Rb$_{2}$HgO$_{2}$(110) slab (I4/mmm), thickness t = 5.8 Å by GGA-PBEsol => ionization energy 3.73 eV
TlCdAsBr$_{6}$(11-20) slab (P312), thickness t = 13.9 Å by DFT-LDA => ionization energy 7.02 eV
Pb$_{2}$Bi$_{2}$S$_{5}$ (P-3m1), 2D slab, 1L nanosheet by HSE12 => ionization energy 6.64 eV
NaIrS$_{2}$(10-10) slab (P-3m1), thickness t = 15.7 Å by DFT-LDA => ionization energy 4.69 eV
SrPo (Fm-3m), (001) surface, 6.8 Å film by r2SCAN+SOC => ionization energy 4.08 eV
Sr2CN2F2 (P-3m1), (11-20) surface, 4.0 Å film by GGA-PBEsol => ionization energy 4.65 eV
Pb$_{5}$S$_{4}$Se(100) slab (I4/m), thickness t = 9.4 Å by AM05 => ionization energy 4.50 eV
CdHg$_{2}$S$_{3}$(100) slab (I-4m2), thickness t = 4.1 Å by GGA-PBEsol => ionization energy 5.63 eV